Simulation summary

free-standing Hf0.5Zr0.5O2 slab (parent phase: polar orthorhombic Pca21, orientation: (101), cation layers: 8), [001] polar axis, Hf and Zr on alternating atomic planes, adsorption of 4 H2O per face plus transfer of 1 H⁺ from the positive to the negative face in each 37 Å² cell by r2SCAN+rVV10 (remark: not checked against measurements) => distance between cation planes 7 and 8, counting from the positively polarised side 1.797 Å
freestanding HfO2 membrane with (110) faces and 8 cation layers, derived from the monoclinic P21/c polymorph, HCl adsorbed on both faces, 3 per 38 Å² on each by r2SCAN+rVV10 (remark: not checked against measurements; some molecules are loosely bound and turn easily; sensitive to the arrangement of H) => cation interlayer distance d_7,8, counted from the higher-vacuum-level face 1.551 Å
a free-standing (101) film of 8 cation layers cut from polar orthorhombic (Pca21) ZrO2, polar axis c, with 1 H2O taken up on each face and 1 × (H⁺ taken off on the positive face and H⁺ added on the negative face) per 37 Å² cell by r2SCAN+rVV10 (remark: not checked against measurements) => distance between cation planes 7 and 8, counting from the positively polarised side 1.749 Å